Simulation summary

| Crystal | Case | Method | Remark | Result |
|---|---|---|---|---|
| first transition state for Al–O bond cleavage in Al(OH)2(H2O)-OAl(OH)2(H2O) (Al2O3 cluster model) by H3PO4 in water | 3 further explicit waters, etchant at 1 mol/L, a path on which the metal first binds the new group; at this point: Al-O forms | ωB97M-V/SMD//B3LYP-D4 | - | Wiberg bond index (WBI) for the Al-O bond to the departing group 0.48; partial charge on the central Al from IAO population analysis 1.57 e; IAO charge on the leaving O -0.92 e; WBI of the forming Al–O bond 0.11 |
| the reaction Ru(EtCp)* → Ru(cyclo[C(CHCH3)CHCHCHCH])* + H* on Ru(0001) | - | rev-vdW-DF2 | - | TS C···H distance (bond cleavage) 1.62 angstrom; transition-state imaginary-mode wavenumber with immobile slab atoms, sign dropped 844 cm-1; net charge on the adsorbate at the saddle point (Bader partitioning) -0.06 e; zero-point energy contribution to the forward activation barrier -0.19 eV |
| a-SiO2 surface at a coverage of 4.1 OH/nm² | band of the O-H stretch of hydrogen-bonded OH bonded to Si (mixed with the C-H stretch of CH3 bonded to N; the 3rd highest in wavenumber of 3 such; one mode per cell) at the reacting site before the step O-H* + O-SiMe2(NMe2)* → (O)2SiMe2* + HNMe2 (earlier: SiMe2(NMe2)2 binds at O-H and loses NMe2 as HNMe2), cell area 1.5 nm² | r2SCAN+rVV10 | not checked against measurements; one small patch, and a learned potential made the glass | IR band intensity per simulation cell (electric field along the surface normal) 170 km/mol |
| amorphous In-Ga-Zn oxide (In:Ga:Zn = 3:1:1) | In atom (neighbours O at 2.06, 2.10, 2.11, 2.12 and 2.24 Å; nearest metal In at 3.19 Å; 2.28 Å from the defect) at an O vacancy (charge +1; the missing O was bonded to 4 In; nearest metals In at 2.2 Å, In at 2.2 Å, In at 2.3 Å, In at 2.3 Å and Ga at 3.8 Å) | LAK on r2SCAN geometries | not checked against measurements; a learned potential made the glass; it may ionize in a larger cell; the isotropic part lacks core polarization; this form is never the stable one in HSE06 | a_iso(¹¹⁵In) 50.6 MHz; principal hyperfine parameter A_ii of ¹¹⁵In (smallest in magnitude) 46.7 MHz; principal ¹¹⁵In hyperfine coupling constant of intermediate magnitude 48.1 MHz; ¹¹⁵In hyperfine coupling tensor principal component (largest in magnitude) 56.9 MHz |
| silicon (100) surface, 2×1 dimer reconstruction, with one hydrogen atom on each dimer atom | reaction Si-H* + MoCl5 → Si-Cl* + MoHCl4 at a full inhibitor layer of butylphosphonic acid (bound by BuPO3H2 + H* → PC4H10O3* + H2; 5.1 per nm²), 1.18 nm² periodic slab, gas held at 10 Pa | transition-state theory on rev-vdW-DF2//r2SCAN+rVV10 | not checked against measurements; a surface atom is drawn up, over an unknown barrier; from a constrained structure, not a true saddle; other bonds change too; the final products' energy is unknown; with estimated vibrations | log₁₀ of the net reaction rate per surface site (s⁻¹) at 250 °C, side reactions ignored -23.0; log₁₀ of the net reaction rate per surface site (s⁻¹) at 400 °C, side reactions ignored -17.9; log₁₀ of the net reaction rate per surface site (s⁻¹) at 550 °C, side reactions ignored -14.7 |
| asymmetric 52.2° grain boundary (5 -11 3)/(-5 -9 7) (Σ31) in fluorite CoSi2 | - | r2SCAN | may depend on the cell's size | area-normalised excess volume 0.16 angstrom; shortest Si-Si contact 2.40 angstrom; smallest distance between an silicon atom and any cobalt atom 2.16 angstrom; shortest Co-Co contact 2.47 angstrom |
| amorphous InGaZnO4 of low density (5.24 g/cm³) | O atom (bonded to 1 Ga and 2 Zn; 3.43 Å from the defect) at interstitial H (charge -1; as a hydroxyl; nearest metals Ga at 2.5 Å, Zn at 2.5 Å, In at 2.7 Å, Zn at 3.0 Å and In at 3.1 Å) | r2SCAN | such values missed their lab check; a learned potential made the glass; it may ionize in a larger cell; metals trap two of the electrons, and in HSE06 such forms are almost never as stable as charge +1; includes a lasting rearrangement of the glass | ¹⁷O quadrupolar coupling constant C_Q 5.08 MHz; quadrupole asymmetry parameter η 0.55 |
| electron-induced dipolar dissociation of gaseous CF3Cl into F⁻ and CF2Cl⁺ | - | ωB97M-V//ωB97X-D3(BJ) | not checked against measurements | E_th (thermochemical, 0 K) 10.34 eV |